{"formula": "orthorhombic ordered Hf₀.₅Zr₀.₅O₂", "sg": "Pmn2₁", "xc": "LDA", "remark": "doubtful: it includes the strain energy of another functional's geometry", "E_mix (ref. HfO₂ and ZrO₂, both Pnma) [meV per atom]": 1.722}
{"formula": "monoclinic ordered Hf₀.₇₅Zr₀.₂₅O₂", "sg": "Pm", "xc": "rMS-RPBEl", "remark": "doubtful: it includes the strain energy of another functional's geometry", "E_mix (ref. HfO₂ and ZrO₂, both Pnma) [meV per atom]": 0.670}